Simulation summary

Compound; Space group; Case; Method; Remark; Result
beta-silicon nitride; P63/m, #176; selenium substituting for nitrogen (Se_N), charge -3, on the N site with 3 Si at 1.73 to 1.74 Å, atom: N with 3 Si at 1.69 to 2.00 Å, 2.9 Å from the defect; HSE06 ΔSCF on r2SCAN geometries; such values missed their lab check; "nitrogen 1s core-electron binding energy minus its value at the same site in the defect-free lattice -2.57 eV; N 1s core-level binding energy shift relative to the average over N sites in the perfect crystal -2.47 eV"
(-111)-oriented monoclinic HfO2 after surface hydroxylation (2.3 × 10¹⁴ terminal and 2.3 × 10¹⁴ bridging OH groups/cm²); -; "N atom (in C10H24MoN3; bonded to C and Mo) of the adsorbed product of the step O-H* + Mo(NtBu)2(NMe2)2 → O-Mo(NtBu)2(NMe2)* + HNMe2, adsorbate coverage of 0.76 per nm²"; PBEsol ΔSCF on r2SCAN+rVV10 geometries; "not checked against measurements; the product may have lower forms"; core-level N 1s binding-energy shift (relative to N bonded to C and Mo in gaseous Mo(NtBu)2(NMe2)2) 0.49 eV
Mo(110)-(2×1) with 0.5 ML of O in threefold hollow sites; -; "N atom (bonded to 2 H and N, and to Mo of the surface; one of 2 alike) of intact adsorbed N2H4, adsorbate coverage of 0.89 per nm²"; RPBE ΔSCF on r2SCAN+rVV10 geometries; not checked against measurements; ΔBE(N 1s) vs. N bonded to 2 H and N in N2H4(g) after adding Φ of the adsorbate-free surface 0.13 eV
silicon-I; -; sulfur-nitrogen pair (S_Si–N_i), charge +1, atom: N with 3 Si at 1.71 to 1.76 Å, part of the defect; r2SCAN ΔSCF; "such values missed their lab check; one k-point can split like atoms by about 0.3 eV"; "N 1s core-level binding energy shift relative to substitutional N on the Si site in charge state -1 -0.17 eV; initial-state component of the N 1s XPS chemical shift, referenced to nitrogen substituting for silicon in the -1 charge state -0.50 eV; final-state relaxation contribution to the N 1s BE shift (reference: N on the Si sublattice at charge -1) 0.33 eV"
pristine W(110); -; "N atom (in C6H18HfN3; bonded to 2 C and Hf, and to W of the surface; one of 2 alike) of the adsorbed product of the step Hf(NMe2)4 → Hf(NMe2)3* + NMe2*, adsorbate coverage of 0.88 per nm²"; RPBE ΔSCF on r2SCAN+rVV10 geometries; "not checked against measurements; the product may have lower forms"; N 1s CLS (reference: N bonded to 2 C and Hf in gaseous Hf(NMe2)4, adsorbate-free surface WF added) 0.48 eV
(0001) surface of ruthenium with every fcc hollow occupied by one hydrogen atom; -; "N atom (in C6H19N2Si, which has no bond to the surface; bonded to H, 2 C and Si) of reacted SiMe2(NMe2)2 (turned into C6H19N2Si (with H from the slab, with no bond to the surface)), adsorbate coverage of 0.99 per nm²"; RPBE ΔSCF on r2SCAN+rVV10 geometries; "not checked against measurements; other products may be lower; the hole is probably overscreened in this small cell; a charge-transfer final state, so the main line may lie higher"; N 1s CLS (reference: N bonded to 2 C and Si in gaseous BDMADMS, adsorbate-free surface WF added) 3.14 eV
SiO2(0001) (α-quartz, 9.7 geminal silanols/nm²); -; "N atom (in C12H31N4W; bonded to H, 2 C and W; donating an H bond to O) of reacted W(NtBu)2(NMe2)2 (turned into C12H31N4W (with H from the slab, on O)), adsorbate coverage of 0.70 per nm²"; PBEsol ΔSCF on r2SCAN+rVV10 geometries; "not checked against measurements; other products may be lower"; core-level N 1s binding-energy shift (relative to N bonded to 2 C and W in gaseous W(NtBu)2(NMe2)2) 1.74 eV
wurtzite gallium nitride; -; vacant nitrogen site (Va_N), charge +3, atom: N with 4 Ga at 1.87 to 1.99 Å, 3.2 Å from the defect; HSE06 ΔSCF on r2SCAN geometries; such values missed their lab check; N 1s core-level binding energy shift from the defect-free crystal 1.40 eV
pristine Ir(111); -; N atom (bonded to H and 2 C, and to Ir of the surface) of intact adsorbed HNMe2, adsorbate coverage of 0.98 per nm²; r2SCAN ΔSCF on r2SCAN+rVV10 geometries; not checked against measurements; "core-level N 1s binding-energy shift (relative to N bonded to H and 2 C in gaseous HNMe2, after adding the adsorbate-free surface's work function) 0.62 eV; initial-state part of the N 1s shift (relative to N bonded to H and 2 C in gaseous HNMe2, after adding the adsorbate-free surface's work function) 3.79 eV; final-state (screening) part of the N 1s shift (relative to N bonded to H and 2 C in gaseous HNMe2, after adding the adsorbate-free surface's work function) -3.17 eV"
p(2×2) asymmetric-dimer reconstruction of clean Ge(100); -; "N atom (in N2, which has no bond to the surface; bonded to N; one of 2 alike) of reacted N2O (split into N2 (with no bond to the surface) and O (on Ge)), adsorbate coverage of 0.78 per nm²"; r2SCAN ΔSCF on r2SCAN+rVV10 geometries; "not checked against measurements; other products may be lower; less sure, as electrons probably drifted into a level that the hole pulls down; a charge-transfer final state, so the main line may lie higher"; "ΔBE(N 1s) vs. N bonded to N in N2O(g) -2.90 eV; final-state contribution to the N 1s core-level shift relative to N bonded to N in gas-phase N2O -3.48 eV"
bare NiAl(110) surface; -; N atom (bonded to 2 H and N, and to Al of the surface) of intact adsorbed N2H4, adsorbate coverage of 1.08 per nm²; PBEsol ΔSCF on r2SCAN+rVV10 geometries; not checked against measurements; ΔBE(N 1s) vs. N bonded to 2 H and N in N2H4(g) after adding Φ of the adsorbate-free surface -0.34 eV
(111)-oriented TiN with O on every N site of the next growth layer and H attached to one of every three such O atoms; -; "N atom (in a molecule with no bond to the surface; bonded to H and 3 C; donating an H bond to O) of intact adsorbed NMe3, adsorbate coverage of 1.08 per nm²"; r2SCAN ΔSCF on r2SCAN+rVV10 geometries; "not checked against measurements; an idealized termination; the hole is probably overscreened in this small cell; a charge-transfer final state, so the main line may lie higher"; "core-level N 1s binding-energy shift (relative to N bonded to 3 C in gaseous NMe3, after adding the adsorbate-free surface's work function) 1.47 eV; final-state (screening) part of the N 1s shift (relative to N bonded to 3 C in gaseous NMe3, after adding the adsorbate-free surface's work function) -1.59 eV"
c-boron nitride; -; carbon substituting for boron (C_B), charge +1, atom: N with 1 C at 1.51 Å and 3 B at 1.60 Å, 1.5 Å from the defect; PBEsol ΔSCF on r2SCAN geometries; such values missed their lab check; N 1s core-level binding energy shift from the defect-free crystal 1.74 eV
amorphous InGaZnO4 with 6.9 OH per nm²; -; N atom (bonded to 2 C and Zr, and to Ga of the surface) of intact adsorbed Zr(NMe2)4, coverage 0.86 per nm²; r2SCAN ΔSCF on r2SCAN+rVV10 geometries; "not checked against measurements; one small patch, and a learned potential made the glass; the surface is metastable, as it has a lower form; at best metastable, as a reacted form is lower"; "N 1s BE shift vs. N bonded to 2 C and Zr in TDMAZ vapor 0.54 eV; ΔE_initial(N 1s) relative to N bonded to 2 C and Zr in Zr(NMe₂)₄(g) 1.42 eV; final-state (screening) part of the N 1s shift (relative to N bonded to 2 C and Zr in gaseous Zr(NMe2)4) -0.88 eV"
wurtzite AlN; P63mc; Ga on Al's site next to a vacancy of N, charge -1, atom: N with 3 Al at 1.86 to 1.87 Å and 1 Ga at 2.04 Å, 2.0 Å from the defect; PBEsol ΔSCF on r2SCAN geometries; such values missed their lab check; N 1s core-level binding energy shift from the defect-free crystal -0.82 eV
SiO2 on Si3N4; -; "N atom (bonded to 3 Si at 1.70 to 1.71 Å; 3.3 Å from the defect's centre; 5.6 Å into the amorphous Si3N4 from the interface) at a Si dangling bond (backed by three N) (charge -1; 6.9 Å into the amorphous Si3N4 from the interface) in a stack"; PBEsol ΔSCF on HSE06 geometries; "atoms' shifts narrowly missed their lab check; one small model of the interface"; "XPS binding-energy shift of N 1s from the same atom's defect-free value -0.59 eV; initial-state part of the defect-induced N 1s BE shift (same atom, with vs. without the defect) -0.60 eV; final-state contribution to the N 1s core-level shift relative to the same atom without the defect 0.01 eV"